Computed values

Sn₇RhGa₁₅PtO₄₀ [No. 1] | r2SCANh | calculated fundamental gap including spin–orbit effects 2.47 eV | calculated density 6.13 g/cm3 | energy relative to competing phases 98 meV/atom
Bi₇As₉O₂₄ [No. 1] | HSE | calculated fundamental gap including spin–orbit effects 3.52 eV
Ba₈Ta₁₆O₈₇P₁₆Te [No. 146] | HSE | calculated fundamental gap including spin–orbit effects 2.69 eV
In₁₂Sr₈BaSe₁₅ [No. 157] | HSE | calculated fundamental gap including spin–orbit effects 1.18 eV
Ta₂Zn₂LiF₁₅ [No. 13] | HSE | calculated fundamental gap including spin–orbit effects 6.55 eV
Tl₂Ho₅InAs₈O₃₂ [No. 25] | HSE (remark: 4f levels left out) | calculated fundamental gap including spin–orbit effects 3.92 eV
Ag31Cu(SO4)8Te8 [R3] | r²SCAN | calculated fundamental gap including spin–orbit effects 0.64 eV
ordered CsLaTa₁.₅Nb₀.₅O₇ [No. 35] | HSE | calculated fundamental gap including spin–orbit effects 3.46 eV | calculated density 6.72 g/cm3 | energy relative to competing phases 2 meV/atom
ZnMg₂Te₃O₁₂ [No. 162] | r²SCAN | calculated fundamental gap including spin–orbit effects 2.00 eV
HgZn15Ga2Al2S16Cl12 [P-4] | HSE | calculated fundamental gap including spin–orbit effects 3.13 eV
Ag14CuIn6Ga7O28 [P-3] | r2SCANh | calculated fundamental gap including spin–orbit effects 1.25 eV | calculated density 7.30 g/cm3 | energy relative to competing phases 52 meV/atom
KNa3Ga4Te8 [P21] | HSE | calculated fundamental gap including spin–orbit effects 2.19 eV
Bi₆Ba₆ICl₂₉ [No. 5] | HSEsol | calculated fundamental gap including spin–orbit effects 2.34 eV | calculated density 3.47 g/cm3 | energy relative to competing phases 87 meV/atom
SnGa₂ZnLi₄O₈ [No. 96] | HSE | calculated fundamental gap including spin–orbit effects 5.00 eV
Hf₁₆Mg₁₆PN₃₁ [No. 42] | r2SCANh | calculated fundamental gap including spin–orbit effects 1.49 eV | calculated density 8.48 g/cm3 | energy relative to competing phases 44 meV/atom
Tl23Ga(P2O7)6 [P31m] | HSE | calculated fundamental gap including spin–orbit effects 2.54 eV